Simulation summary

Q: What does r²SCAN's bands and phonons, by Fröhlich's formula give for zinc-blende GeSi (F-43m)?
A: The larger of the electron and hole Fröhlich coupling constants, using r2SCAN phonons is 0.0.

Q: What does hybrid DFT (HSE06) give for tetragonal HgBe$_{4}$Te$_{5}$ (#119)?
A: The calculated energy gap is 1.91 eV.

Q: What does anisotropic Eliashberg theory in r²SCAN give for Zr3Mo3SiC5 (R3m)?
A: The T$_{c}$ (anisotropic Eliashberg, r2SCAN) is 6.3 K.

Q: What does DFT (r2SCAN) give for orthorhombic AgPt$_{3}$O$_{6}$ (#65) (remark: the magnetic order is undecided)?
A: The magnetic moment is 0.06 μB per atom.